At the PBE level, the (0 1 0) surface of ZrTiNbN3 (Imm2) (slab thickness = 8.9 Å) shows a work function of 2.7 eV.
According to MACE-MPA-0+D3(BJ) (machine-learned potential), the (110) surface of zinc-blende CdSe (F-43m) (6.6 Å film) has a surface energy of 0.5 J/m².
At the PBEsol level, a neutral Ti vacancy in α-Ti (P63/mmc) (36-atom cell, from the pure elements) shows a formation energy of 2.2 eV. Measurements on Ti (P63/mmc) find a vacancy formation energy of 1.27 eV.
At the PBEsol level, the (1 0 0) surface of SnSiO4 (I-4) (slab thickness = 8.0 Å) shows a calculated smallest direct gap of 3.087 eV.
At the r2SCAN level, a Pd-for-Ru substitution in BiRuO3 (R3c) (dopant: Pd, 12.5%) shows a density of states within about 0.4 eV of the Fermi level of 0.520 states/eV per atom.
At the r²SCAN+rVV10 level, TaWS2Se2 (P3m1) (remark: doubtful) shows a density of states within about 0.4 eV of the Fermi level of 0.325 states/eV per atom.
At the r2SCAN level, a neutral Ti vacancy in TiW (P21/m) (32-atom cell) shows a mean outward shift of the defect site's first shell of neighbours of -0.038 Å and a largest shift of a host atom of 0.257 Å.
According to PBE, the (0 1 0) surface of Mo2AsP (Pmc21) (slab thickness = 12.8 Å) has a surface energy of 2.2 J/m².